Calculated properties

## alpha-BaZn2As2 (Pnma), (010) surface
r²SCAN results
surface energy σ: 0.66 J m-2

## Co3FeGe(0001) surface (R3m)
r²SCAN results
surface energy σ: 1.90 J m-2

## AlF3 (Pm-3m)
r²SCAN results
mass per unit volume: 3.00 g/cm3
formation energy with respect to competing phases: 10 meV per atom
cohesive energy (E_coh): 5.42 eV/atom
lab value: AlF3 (R-3c): cohesive energy 2067.5 kJ/mol (298 K, enthalpy of atomisation at 298.15 K); AlF3 (trigonal, R-3c): density 3.1 g/cm³

## VMgCuO4 (Cmcm)
r²SCAN+U results
optical dielectric constant: 4.62
lowest zone-center optical phonon frequency: 57 cm^-1
highest optical phonon frequency for q → 0 including the nonanalytic term: 930 cm^-1

## CaLiN (Pnma), temperature: 300, mass of: Li, mass: 1.0
Boltzmann equation in r²SCAN, with Li's mass set to 1 results
coherence fraction κC/(κP + κC) at 300 K from r2SCAN BTE calculations with one element's mass modified: 1.66 %
four-phonon contribution to the total scattering rate of heat-carrying phonons at 300 K with one element's mass modified (BTE, r2SCAN): 3.7 %
phonon MFP at 50% κL accumulation at 300 K from the r2SCAN BTE with the atomic mass of one element modified: 38.5 nm
lattice thermal conductivity along the a axis at 300 K from the Boltzmann transport equation in r2SCAN with the atomic mass of one element changed: 10.95 W m⁻¹ K⁻¹
b-axis lattice thermal conductivity at 300 K (BTE, r2SCAN) with the atomic mass of one element changed: 16.35 W m⁻¹ K⁻¹
c-axis lattice thermal conductivity at 300 K from the Boltzmann transport equation in r2SCAN with the atomic mass of one element altered: 9.61 W m⁻¹ K⁻¹

## MgSm2S4 (Fd-3m)
r²SCAN+rVV10 results
formation energy from the elements: -2.13 eV/atom

## Pr2PdGa7 (P-4m2), (103) surface
r²SCAN results
surface energy σ: 0.93 J m-2

## AlCoFe2 (P4/nmm)
r²SCAN results
mean atomic volume: 11.7 A^3/atom